DFT results

r²SCAN gives the fcc Rh Σ9 (221)[1$\bar{1}$0] symmetrical tilt grain boundary containing C (interstitial segregant, 1.15 atoms/nm² of boundary) a nearest-neighbor C-Rh distance (shortest) of 1.98 angstrom, a Bader charge of the C solute of -0.51 e and a segregation-induced normal expansion of the grain boundary, relative to the undecorated boundary of 0.05 angstrom.